{"formula": "amorphous AlF₃ (a-AlF₃)", "case": "reaction Al* + F* + SiH4(g) → AlH* + SiH3F(g) at a top Al atom (originally bonded to 5 F), cell area 1.39 nm²", "xc": "rev-vdW-DF2//r2SCAN+rVV10", "remark": "not checked against measurements; one site of one small amorphous model", "ΔE_uptake of the ligand [eV]": 0.56}
{"formula": "a free-standing (010) film of 6 cation layers cut from monoclinic (P21/c) Hf0.5Zr0.5O2", "case": "Hf and Zr in alternate planes, with 2 HCl taken up on each face per 27 Å² cell", "xc": "r2SCAN+rVV10", "remark": "not checked against measurements; sensitive to the arrangement of H; the k-mesh can miss a band edge", "ionization energy averaged over both surfaces [eV]": 7.89, "mean electron affinity of the two faces [eV]": 4.20, "calculated electronic band gap (counting any surface states) [eV]": 3.69}
{"formula": "am-InGaZnO₄", "case": "O atom (bonded to 2 Ga and 2 Zn; 3.32 Å from the defect) at interstitial H (charge -1; as H on metal; nearest metals Ga at 1.6 Å, In at 2.5 Å, In at 2.8 Å, In at 3.1 Å and Ga at 3.2 Å)", "xc": "DFT-r2SCAN", "remark": "not checked against measurements; a learned potential made the glass; usually not the lowest form at this charge; without the cell's charged background, about 0.2 eV higher per unit of positive charge; with the core hole its sign may differ", "initial-state ΔBE(O 1s) vs. the O mean in the defect-free film [eV]": -0.04, "O 1s binding energy shift in the initial-state approximation, relative to the same atom without the defect [eV]": -0.05}
{"formula": "Σ29 (423)[11-2] symmetric tilt grain boundary in diamond-cubic Si", "xc": "DFT-PBEsol", "remark": "not checked against measurements", "W_sep (work of separation) [J/m2]": 2.40}
{"formula": "short-circuited Pt/BaTiO₃/Pt heterostructure (tetragonal P4mm film, all layers (001)-oriented)", "case": "17 cation planes thick, ending in TiO2, at -1% biaxial strain, fcc Pt strained to fit the film, abrupt single-domain model, at the interface that the polarization points away from", "xc": "r2SCAN+rVV10", "remark": "not checked against measurements", "distance between the film's outermost cation plane and the first electrode plane [Å]": 2.16, "intralayer buckling of the electrode's 1st layer [Å]": 0.00, "electrode Bader charge (half nearest the interface) [e/nm²]": 0.45, "average Bader charge of the film's outermost O atoms [e]": -1.14, "maximum vertical offset Δz of the film's O from its outermost cations (positive toward the electrode) [Å]": 0.05}
{"formula": "elementary step CH₃O* + * → HCHO* + H* on tetragonal MoSi₂(112) with Si termination", "xc": "r2SCAN+rVV10//rev-vdW-DF2", "remark": "the same calculation in rev-vdW-DF2 missed its lab check", "activation barrier relative to the adsorbed reactant [eV]": 1.88}
{"formula": "carbon interstitial at the Σ75 asymmetric grain boundary (3 -4 0)/(2 -11 10) in face-centered cubic iridium, misorientation angle 52.2°", "case": "MLFF-screened site, rank 19 out of 160 counting from the most stable, areal solute concentration 0.9 atoms/nm²", "xc": "LAK + Landauer transport", "remark": "the same calculation in r2SCAN missed its lab check on pure metals' clean boundaries", "solute-induced increase in specific grain boundary resistance [fΩ m²]": 0.027, "ASR (area-specific resistance) [fΩ m²]": 0.643, "mean electron reflection probability for incidence from the (3 -4 0) grain [%]": 56.5, "mean electron reflection probability for incidence from the (2 -11 10) grain [%]": 55.7, "Landauer G/A [×10¹⁵ S/m²]": 0.8732}
{"formula": "gaseous Fe(NO)", "case": "name: nitrosyliron", "xc": "r2SCAN-D4//ωB97X-D3(BJ)", "remark": "the doublet is spin-contaminated, so the true gap may differ much; a ground state's spin is unsure", "E_elec(S = 1/2) − E_elec(S = 3/2) [eV]": 0.07}
{"formula": "the reaction CH3OH* → CH3O* + H* on Si-terminated IrSi(011) (axes b < a < c)", "xc": "rev-vdW-DF2", "breaking O-H bond distance at the TS [Å]": 1.22, "ν‡ (magnitude of the imaginary frequency, fixed slab) [cm-1]": 1141, "q_Bader(ads) at the TS [e]": -0.30, "ZPE correction to Ea,fwd [eV]": -0.16}
{"formula": "dried amorphous SiO2, with strained, exposed Si and 1.4 free OH per nm²", "case": "surface Si atom (bonded to 4 O, and to N of the adsorbate; 1.4 Å below the adsorbate-free surface's top heavy atom) beside intact adsorbed SiMe2(NMe2)2, coverage 0.69 per nm²", "xc": "PBEsol ΔSCF on r2SCAN+rVV10 geometries", "remark": "its lab check passed, but had no case like this; one small patch, and a learned potential made the glass; the surface is metastable, as it has a lower form", "Si 2p3/2 binding energy (referenced to the vacuum level of the adsorbate-free surface, calibrated to one measured line) [eV]": 108.82, "silicon 2p3/2 core-electron binding energy shift (ΔCEBE) from the same level in the substrate [eV]": 0.25}
{"formula": "bare amorphous Al2O3", "case": "surface O atom (bonded to 2 Al, and to O of the adsorbate; level with the adsorbate-free surface's top heavy atom) beside adsorbed atomic O, coverage 0.90 per nm²", "xc": "PBEsol ΔSCF on r2SCAN+rVV10 geometries", "remark": "one small patch, and a learned potential made the glass; less sure, as electrons probably drifted into a level that the hole pulls down", "O 1s binding energy (referenced to the vacuum level of the adsorbate-free surface, calibrated to one measured line) [eV]": 538.25, "oxygen 1s core-electron binding energy shift (ΔCEBE) from the same level in the substrate [eV]": 1.36}
{"formula": "gas-phase reaction ZnH(SH) → ZnH + SH", "xc": "PBE0-D3(BJ)", "remark": "not checked against measurements", "ΔH_diss(298 K) of the bond [kJ/mol]": 354.7, "reaction entropy at 298 K and 1 bar [J/(mol K)]": 131}
{"formula": "reaction VI₂(g) + e⁻ → VI⁺(g) + I⁻(g) + e⁻", "xc": "r2SCAN-D4//ωB97X-D3(BJ)", "remark": "not checked against measurements", "Eth (thermochemical, 0 K) [eV]": 7.57}
{"formula": "isolated neutral N–Sr atom pair", "case": "lowest-energy electronic solution found", "xc": "scalar-relativistic r2SCAN", "HOMO energy at 0.45 Å [eV]": -3.69, "HOMO energy at 0.5 Å [eV]": -3.32, "HOMO energy at 0.6 Å [eV]": -2.82, "HOMO energy at 0.7 Å [eV]": -2.60, "HOMO energy at 0.8 Å [eV]": -2.54, "HOMO energy at 0.9 Å [eV]": -2.52}
{"formula": "adsorbate-free Mo(110) against non-crystalline Si₃N₄ with 4.3 NH₂ and 4.3 NH per square nanometre", "case": "initial uptake of MoO2Cl2 after the inhibitor CF3COOH (100 Pa; a layer with a one-molecule gap in each cell wherever it stays), precursor pressure of 10 Pa", "xc": "transition-state theory on r2SCAN+rVV10 (no better than guessing on published processes)", "remark": "this method missed its lab check on sticking probabilities; first steps on ideal surfaces, not a film's selectivity; one patch of a glass that a learned potential made; the slab has a lower form; this approach missed its lab check on selectivity; uptake on Mo(110) is rough; uptake on Si3N4 may be too high", "log10[uptake rate on Mo(110) / uptake rate on Si₃N₄] at 250 °C": 6.3}
{"formula": "Mo(110) slab with a p(2×1) array of O adatoms in threefold-coordinated hollows (½ monolayer)", "case": "surface Mo atom (bonded to O and 10 Mo, and to F of the adsorbate; 1.1 Å below the adsorbate-free surface's top heavy atom; one of 3 alike) beside intact adsorbed hexafluorobutadiene, coverage = 0.89/nm2", "xc": "r2SCAN ΔSCF on r2SCAN+rVV10 geometries", "remark": "its lab check passed, but had no case like this; a bond of the surface opens", "Mo 3d5/2 core-level binding energy relative to EF (calibrated against one experimental peak) [eV]": 228.15, "molybdenum 3d5/2 core-electron binding energy shift (ΔCEBE) from the same level in the substrate [eV]": 0.25, "Mo 3d5/2 BE shift from the substrate line (initial-state part only) [eV]": 0.41, "core-hole screening contribution to the Mo 3d5/2 BE shift relative to the substrate signal [eV]": -0.16}
{"formula": "Ag in the Σ = 5 (210) symmetric tilt boundary of fcc Rh, tilt axis [001]", "case": "solute coverage 1.24 atoms/nm²", "xc": "RPBE", "remark": "the same calculation in r2SCAN missed its lab check", "minimum segregation energy over all sites, relative to the most stable bulk Rh site (negative if bound) [eV]": -0.78}
{"formula": "amorphous SiBCN with 8% H (modelled as Si28B24N54C8H10)", "case": "over 5 cells of 124 atoms", "xc": "PBE0-D3(BJ) on r2SCAN+rVV10 geometries", "remark": "the glass is a bond-switching model; the gap may be that of defects", "calculated Γ-point bandgap (median, with band-tail states) [eV]": 4.09}
{"formula": "nitrogen substituting for oxygen in amorphous indium zinc oxide with In:Zn = 2:1", "case": "at EF = E_CBM, against ½N₂ and ½O₂", "xc": "DFT-r2SCAN", "remark": "a learned potential made the glass; not checked against measurements, and a related check on crystals missed; a single hole may be bound too weakly", "standard deviation of the defect formation energy across sites (q = 0) [eV]": 0.20}
{"formula": "elementary step WO₂Br₂* + * → WO₂Br* + Br* on W(110)", "xc": "RPBE//rev-vdW-DF2", "remark": "this method puts whole depositions too far uphill; a bond is so stretched that an adsorbate may be little more than its pieces", "reaction energy relative to isolated adsorbed species, without coadsorbate interactions [eV]": -0.35}
{"formula": "Ru(PhEt)(chd) adsorbed on Ru(0001) precovered with 5.0 O per nm²", "case": "1.59 nm² cell, PhEt: ethylbenzene, chd: 1,3-cyclohexadiene", "xc": "rev-vdW-DF2", "smallest bond length between C of the adsorbate and Ru of the surface [Å]": 2.23, "largest C-C bond length inside the adsorbate [Å]": 1.54, "longest ruthenium-carbon bond length in the adsorbate [Å]": 2.33}
{"formula": "an isolated pair of neutral Zr and Sb atoms", "case": "lowest electronic state found, the interaction energy over the bare nuclei's repulsion", "xc": "scalar-relativistic r2SCAN", "remark": "not checked against measurements; r2SCAN's free Zr atom has a configuration that isn't the lowest in CCSD(T)", "screening function φ(1.1 Å)": 0.00612, "screening function φ(1.2 Å)": 0.00453, "screening function φ(1.3 Å)": 0.00331, "screening function φ(1.4 Å)": 0.00240, "screening function φ(1.5 Å)": 0.00173, "screening function φ(1.6 Å)": 0.00124}
{"formula": "gallium zinc oxide (amorphous, 2 Ga per 1 Zn)", "case": "Ga atom (bonded to 5 O at 1.83 to 2.17 Å), quenched sample no. 2, free of defects", "xc": "r2SCAN with semicore states", "remark": "such values missed their lab check; a learned potential made the glass", "⁷¹Ga NMR quadrupolar coupling parameter C_Q [MHz]": -22.3}
{"formula": "a-HfO₂ with an OH site density of 6.7 sites/nm²", "case": "reaction O-H* + HfI4 → O-HfI3* + HI at a full inhibitor layer of bis(dimethylamino)dimethylsilane (bound by SiMe2(NMe2)2 + H* → SiC4H12N* + C2H7N; 1.7 per nm²), supercell area of 1.19 nm²", "xc": "ωB97M-V//r2SCAN+rVV10", "remark": "not checked against measurements; one patch of a glass that a learned potential made; other bonds change too", "energy change of reaction from isolated reactants to adsorbed products [eV]": -3.25}